Computed values

Task: estimate the PBEsol result for ordered In₀.₅Al₀.₅Te in Cm.
Answer: cell volume per atom 29.5 Å3/atom

Q: What does r²SCAN give for Sc₅P₄S in I4/mmm (at a pressure of 6 GPa)?
A: The relative volume change is -5.121 %.

Q: What does DD-r²SCANH give for C₄H₂₁NO₆ in P2₁/m?
A: The calculated electronic band gap is 8.71 eV.

Q: What does PET-OMat-S (machine-learned potential) give for B2PAs in Cm?
A: The cell volume per atom is 12.9 Å3/atom.